Calculated properties

formula; space group; case; method; remark; result; experiment
VTiS4; No. 164; aluminum substituting for vanadium (Al_V), biaxial ε_∥ = -2.4% on (0001), doping level 1/4; DFT-LDA; -; "density of states within about 0.4 eV of the Fermi energy 0.411 states/eV per atom; maximum local spin moment 0.000 Bohr magnetons"; -
Si4Sn3Ge; No. 215; -; DFT (PBEsol); -; "estimated Vickers hardness (empirical correlation) 6.179 GPa; polycrystalline P-wave velocity 5.207 km s⁻¹; polycrystalline transverse sound velocity 3.045 km s⁻¹; Θ_D (elastic) 341.8 K"; -
ZrBaO2; No. 160; (11-20) surface plane, 3.7-Å-thick slab; RPBE; -; density of states within about 0.2 eV of the Fermi energy 0.668 states/eV per atom; -
TiNiCl6; No. 146; -; PBE+D3(BJ); doubtful; electron band mass 6.44 m_e; -
Nb2TaN3; No. 11; fluorine substituting for nitrogen (F_N) (next to 3 Nb and 3 Ta), 16.7% F doping; DFT (PBE); -; density of states within about 0.4 eV of the Fermi energy 0.427 states/eV per atom; -
Fe7Ta6; No. 166; -; optB86b-vdW; -; calculated band gap 0.00 eV; -
Ti3ZrO8; No. 21; -; DFT (PBEsol); -; "unit-cell edge length a 5.408 Å; unit-cell parameter b 9.877 Å; unit cell dimension c 5.416 Å"; -
monteponite (cadmium(II) oxide); -; (110) surface plane, 11.8-Å-thick slab; PBE+D3; doubtful: it includes the strain energy of another functional's geometry; surface energy per unit area 1.47 J/m2; CdO (Fm-3m): mean surface energy 0.5 J/m² (rough surface enthalpy from heat of dissolution of powder, heat of solution calorimetry)